Computed values

- AgH2N (space group P-421m): DFT-LDA formation energy 0.06 eV/atom
- Pb5SSe2Te2 (space group R3m): DFT (r2SCAN) hole mass (harmonic mean over directions) 0.154 m_e
- CaPtCuGe2 (space group I-4m2): MS-PBEl density of states within about 0.2 eV of the Fermi level 0.438 states/eV per atom
- La3BiAs2 (space group Immm): DFT (PBEsol) volume 30.7 Å³/atom
- V2Ru2PtAu3 (space group Fmmm): DFT-LDA density of states within about 0.4 eV of the Fermi level 0.905 states/eV per atom, spin polarisation near the Fermi level 55.01 %, largest spin moment on one atom 1.224 μB
- Zr2GaC (space group R-3m): r2SCAN+rVV10 density of states within about 0.2 eV of the Fermi level 0.306 states/eV per atom, mean Fermi velocity 5.773 10⁵ m/s, energy relative to the R3m structure -23.76 meV/atom
- Pd5PtAg2 (space group P2/m): PET-OMAD-S (machine-learned potential) formation energy -0.02 eV/atom
- Pb2AlTaO6 (space group Fm-3m), at 3 GPa: hybrid DFT (HSE06) computed smallest direct gap 3.765 eV
- Na3AuSe2 (space group R-3c): PET-OMat-S (machine-learned potential) lowest optical phonon at the zone centre (negative if imaginary) 49.81 cm⁻¹
- CaInFeF6 (space group P312): DFT (r2SCAN) formation energy -2.92 eV/atom
- ZrAuCu (space group P-6m2): hybrid DFT (HSE06) density of states within about 0.2 eV of the Fermi level 0.506 states/eV per atom, mean Fermi velocity 5.092 10⁵ m/s
- CaAlSi (space group Cmcm): PET-OMat-S (machine-learned potential) lowest optical phonon at the zone centre (negative if imaginary) 143.3 cm⁻¹
- Li2PbSe3 (space group Imm2): hybrid DFT (HSE06) computed band gap 1.32 eV
- delafossite LaCuO2 (space group R-3m), +3% uniaxial deformation along [11-20]: HSE06+BSE (remark: doubtful) binding energy of the lowest direct exciton 0.640 eV, energy of the lowest bright exciton 3.379 eV, refractive index at 589 nm with excitons 2.288
- BeCdSeTe (space group I212121): DFT (r2SCAN) shear modulus (Hill average) 26.44 GPa, Young's modulus (Hill average) 68.46 GPa, Poisson's ratio (Hill average) 0.295, longitudinal speed of sound in a polycrystal 4.096 km/s, transverse speed of sound in a polycrystal 2.210 km/s
- Zn4HgSeTe4 (space group I-4): MACE-MPA-0 (machine-learned potential) formation energy -0.46 eV/atom
- SrCaB4C4 (space group I422): PET-MAD-S 1.6 (machine-learned potential) transverse speed of sound in a polycrystal 5.424 km/s, elastic Debye temperature 796.8 K
- Si4GeSn3 (space group Cm), -1% uniaxial deformation along [100]: SevenNet-l3i5 (machine-learned potential) (remark: without LO-TO splitting) highest zone-center phonon 418 cm-1
- Nb2B3 (space group Imm2), at the lattice parameters of W2B3: DFT (PBEsol) resistivity at 300 K 21.0 μΩ cm
- W3Ir (space group Pm-3n): hybrid DFT (HSE06) bulk modulus 346 GPa
- InGa4N5 (space group R3m): DFT (PBEsol) hole mass (harmonic mean over directions) 0.388 m_e, shear modulus (Hill average) 88.20 GPa, Young's modulus (Hill average) 226.1 GPa, elastic constant C11 312.1 GPa, elastic constant C12 107.6 GPa
- Nb2GaAl3 (space group R-3m), at p = 3 GPa: r2SCAN+SOC density of states within about 0.2 eV of the Fermi level 0.530 states/eV per atom
- TiCoSi (space group P4/nmm), at 15 GPa: BEEF-vdW density of states within about 0.2 eV of the Fermi level 0.813 states/eV per atom
- CdInPSe (space group R3m), uniaxial ε_[0001] = -4.5%, ε⊥ = 0: DFT (PBEsol) energy relative to the unstrained cell 18.51 meV/atom, uniaxial stress, positive in tension -4.913 GPa